Simulation summary

Crystal, Symmetry, System, Method, Remark, Computed band gap [eV], observed
InAlBi₂(010) surface, Amm2, 6.0 Å thick film, GGA-PBEsol, -, 0.0, -
PtAuMg₆, P-6m2, -, GGA-PBE, -, 0.0, -
MgZnSSe(11-20) surface, P3m1, 6.1 Å thick film, GGA-PBE, -, 2.7, -
GeTiO₃, R-3, -, rSCAN, -, 1.3, -
SnO₂, -, "(110) thin film, thickness of about 7 Å, with substitution of the outermost Sn by Hf", DFT-LDA, -, 1.6, -
Ca₃SSe₂(11-20) surface, P-6m2, 10.2 Å thick film, HSE06@PBE, -, 3.1, -
bcc Hg(001) surface, -, 3.8 Å thick film, r2SCAN+D3(BJ), -, 2.3, "bulk Hg (solid, R-3m): band gap 0 eV (a metal, no gap)"
HfZrN₂, Pmmn, -, r2SCAN meta-GGA, -, 0.0, -
SnSiSSe3, -, sheet, GGA-PBEsol, doubtful: the gap is so narrow that the bands may be crossed or inverted, 0.1, -
LaY(10-10) surface, R-3m, 5.3 Å thick film, GGA-PBE, -, 0.0, "bulk LaY (phase not stated): band gap 0 eV (a metal, no gap)"
YCl, R-3m, -, vdW-DF-cx, -, 0.0, -
LiCoAs, P4/nmm, -, DFT-LDA, -, 0.0, -